First-principles data

Formula	Space group	Case	Method	Remark	Result
rhombohedral ZrTiN<sub>2</sub>	R-3m	tungsten-for-titanium substitution, 1-in-7 replacement	PBE	-	substitutional energy 3.27 eV
rhombohedral InGaNSb	R3m	cobalt-for-gallium substitution, 1-in-7 replacement	PBE	-	substitutional energy -0.12 eV
Li2BrCl	P4/mmm	-	PBE	doubtful	direction-averaged hole mass m<sub>h</sub> (harmonic mean) 1.182 m₀
cubic Li<sub>2</sub>O	Fm-3m	neutral oxygen monovacancy, 48-atom host supercell	PBE0	-	calculated HOMO-LUMO energy gap ΔE<sub>HL</sub> 3.951 eV